Calculated properties

When the (O_C + Al_Si) complex in 4H-SiC (No. 186) (4H polytype, charge 0, spin 1/2, on the hexagonal site of C and the quasi-cubic site of Si, about C1 symmetry, nucleus: Si with 3 C at 1.85 to 1.86 Å, with the most spin) is calculated with DD-PBE0 on HSE06 geometries (remark: the isotropic part lacks core polarization), the isotropic ²⁹Si hyperfine parameter A_iso is -329 MHz and the axial component b of the ²⁹Si hyperfine tensor (A∥ = a + 2b) is -61.6 MHz.